1. the reaction Ru(acac)2(CO)2* → Ru(acac)2(CO)* + CO* on Ru(0001) precovered with 4.4 C2H5 per nm², 1.59 nm² cell, acac: acetylacetonate: harmonic transition-state theory on r2SCAN+rVV10//rev-vdW-DF2 (remark: the same calculation in rev-vdW-DF2 missed its lab check on clean surfaces' barriers; the layer rearranges into a higher form than its reference, and a lower one may exist; the search may have missed a lower arrangement of the layer; may be too fast, as any rise to the separated fragments isn't counted) decadic logarithm of the forward rate coefficient in s⁻¹ at 200 °C 8.3, decadic logarithm of the forward rate coefficient in s⁻¹ at 300 °C 9.1, decadic logarithm of the forward rate coefficient in s⁻¹ at 400 °C 9.7